Simulation summary

With GGA-PBEsol, we obtain for Zn_In (q = 0) in zinc indium selenide (ZnIn2Se4) (P-42m) (28-atom simulation cell, with respect to the elemental phases) an E_f of 0.92 eV.